First-principles data

formula; system; theory; remark; result
amorphous oxide with a metal composition of In:Ga:Zn = 1:2:1; "O atom (bonded to 2 In and 2 Ga; 3.97 Å from the defect) at an O vacancy with one H 2.3 Å away (charge -1; as H on metal; the missing O was bonded to 1 In, 2 Ga and 1 Zn; the metals nearest to the vacant site are Ga at 1.6 Å, In at 1.7 Å, Ga at 2.5 Å, Zn at 2.6 Å and In at 3.7 Å)"; HSE06 on r2SCAN geometries; "such values missed their lab check; a learned potential made the glass; metals trap two of the electrons, and in HSE06 such forms are almost never as stable as charge +1; the sign means little, as η is near 1"; quadrupole coupling C_Q of ¹⁷O 2.68 MHz
amorphous In-Ga-Zn oxide (In:Ga:Zn = 3:2:1); "O atom (bonded to 1 In, 2 Ga and 1 Zn; 3.32 Å from the defect) at an O vacancy (charge +2; the missing O was bonded to 2 In, 1 Ga and 1 Zn; nearest metals In at 2.5 Å, Zn at 2.5 Å, In at 2.6 Å, Ga at 3.1 Å and Ga at 3.1 Å)"; r2SCAN; "such values missed their lab check; a learned potential made the glass; the sign means little, as η is near 1"; "quadrupole coupling C_Q of ¹⁷O -2.56 MHz; field-gradient asymmetry η 0.99"
amorphous indium-zinc oxide (5:1 In:Zn); "O atom (bonded to 1 In and 3 Zn; 3.07 Å from the defect) at an O vacancy (charge +2; the missing O was bonded to 1 In and 2 Zn; nearest metals Zn at 2.0 Å, Zn at 2.1 Å, In at 2.3 Å, Zn at 3.2 Å and In at 3.6 Å)"; LAK on r2SCAN geometries; "such values missed their lab check; a learned potential made the glass"; quadrupole coupling C_Q of ¹⁷O -3.14 MHz
amorphous In-Zn oxide (In:Zn = 2:1); "O atom (bonded to 4 In; 3.55 Å from the defect) at an O vacancy holding two H (charge 0; as two H on metals; the missing O was bonded to 2 In and 2 Zn; nearest metals Zn at 2.1 Å, In at 2.3 Å, In at 2.5 Å, In at 3.0 Å and Zn at 3.3 Å)"; HSE06 on r2SCAN geometries; "such values missed their lab check; a learned potential made the glass; includes a lasting rearrangement of the glass; the sign means little, as η is near 1"; quadrupole coupling C_Q of ¹⁷O 1.22 MHz